Computed values

DFT (r2SCAN) predicts that a fluorine atom occupying an oxygen lattice site (FO) (site 5 of 6) in monoclinic MgZnSnO4 in Cm (1/16 substitution) has an a-axis length of 10.63 Å, a b of 6.087 Å, a unit cell dimension c of 6.178 Å, an average of the 4 shortest interatomic distances from the doping site of 2.234 Å and a ΔV_atom/V_atom of 2.313 %.
DFT (r2SCAN) predicts that Si substituting for Al (next to 6 Al, 3 Co, 2 Rh and 3 Ru) in RuRhCoAl3 in P3m1 (1 in 18) has an a-axis length of 4.138 Å, a unit cell dimension c of 5.076 Å, an average of the 14 shortest interatomic distances from the doping site of 2.681 Å and a ΔV_atom/V_atom of -0.505 %.
DFT (r2SCAN) predicts that monoclinic V9Mo2 in C2/m has an a-axis length of 12.46 Å, a b of 4.297 Å, a unit cell dimension c of 6.489 Å, a ρ of 7.170 g/cm^3, a nearest-neighbor distance averaged over all atoms of 2.545 Å and a conventional unit cell angle β of 119.9 degrees.
hybrid DFT (HSE06) predicts that orthorhombic GaTaO4 (gallium orthotantalate) in Cmmm has an a-axis length of 6.464 Å, a b of 6.685 Å and a unit cell dimension c of 3.023 Å.
DFT (r2SCAN) predicts that a cadmium atom occupying a tungsten lattice site (CdW) in monoclinic SrWO4 (strontium tungsten oxide) in C2/c (1/4 substitution) has an a-axis length of 7.809 Å, a b of 12.15 Å, a unit cell dimension c of 5.587 Å, an average of the 4 shortest interatomic distances from the doping site of 2.177 Å and a ΔV_atom/V_atom of 2.701 %.
DFT (r2SCAN) predicts that an indium atom occupying a zinc lattice site (InZn) in trigonal Mg2ZnAs2 in P3m1 (1/6 substitution) has an a-axis length of 4.183 Å, a unit cell dimension c of 6.764 Å, an average of the 7 shortest interatomic distances from the doping site of 2.912 Å and a ΔV_atom/V_atom of 2.704 %.
hybrid DFT (HSE06) predicts that hexagonal CaAlAsO in P6_3mc has an a-axis length of 3.898 Å, a unit cell dimension c of 11.33 Å, a ρ of 3.519 g/cm^3, a nearest-neighbor distance averaged over all atoms of 2.076 Å and a separation of the closest pair of atoms of 1.749 Å.
DFT (r2SCAN) gives tetragonal Sr2MgIr4Ge3 in P-4m2 an a-axis length of 4.226 Å and a unit cell dimension c of 10.61 Å.
DFT (r2SCAN) gives a selenium atom occupying a tellurium lattice site (SeTe) (next to 2 Na and 3 Zr) in orthorhombic NaCuZrTe3 in Pnma (1/24 substitution) an a-axis length of 14.63 Å, a b of 4.095 Å, a unit cell dimension c of 11.02 Å, an average of the 5 shortest interatomic distances from the doping site of 2.954 Å and a ΔV_atom/V_atom of -1.056 %.
DFT (PBEsol) predicts that stannite Cu2HgGeS4 in I-42m has an a-axis length of 5.461 Å and a unit cell dimension c of 10.44 Å. When Cu2HgGeS4 (I-42m) is measured, a = 5.49, c = 10.55 Å (stannite, 300 K).
DFT (r2SCAN) predicts that orthorhombic LaPdGe2 in Cmcm has an a-axis length of 4.410 Å, a b of 17.44 Å, a unit cell dimension c of 4.402 Å, a ρ of 7.665 g/cm^3, a nearest-neighbor distance averaged over all atoms of 2.698 Å and an average nearest-neighbor distance around Ge (CN = 3) of 2.526 Å.
DFT (PBEsol) gives hexagonal CmCl3 in P6_3/m an a-axis length of 7.321 Å, a unit cell dimension c of 4.114 Å, a ρ of 6.146 g/cm^3, a nearest-neighbor distance averaged over all atoms of 2.823 Å and a ⟨Cm–X⟩ bond distance for the 9 nearest neighbors of 2.845 Å.
hybrid DFT (HSE06) predicts that orthorhombic SrMg2O3 in Immm has an a-axis length of 3.352 Å, a b of 4.136 Å, a unit cell dimension c of 10.54 Å, a ρ of 4.185 g/cm^3, a nearest-neighbor distance averaged over all atoms of 2.120 Å and a separation of the closest pair of atoms of 1.998 Å.
DFT (PBEsol) predicts that tetragonal CoPtPdNi in I-4m2 has an a-axis length of 3.761 Å, a unit cell dimension c of 7.220 Å, a ρ of 13.63 g/cm^3, a nearest-neighbor distance averaged over all atoms of 2.606 Å and a separation of the closest pair of atoms of 2.606 Å.
DFT (r2SCAN) gives a tungsten atom occupying a copper lattice site (WCu) (site 1 of 2) in kesterite copper zinc tin selenide (1/8 substitution) an a-axis length of 5.743 Å, a unit cell dimension c of 11.51 Å, an average of the 4 shortest interatomic distances from the doping site of 2.409 Å and a ΔV_atom/V_atom of 2.646 %.
DFT (r2SCAN) gives a nickel atom occupying a copper lattice site (NiCu) in tetragonal Sr2CuCrO3S in P4/nmm (doped with 12.5% nickel) an a-axis length of 3.896 Å, a unit cell dimension c of 15.41 Å, an average of the 4 shortest interatomic distances from the doping site of 2.365 Å and a ΔV_atom/V_atom of -0.123 %.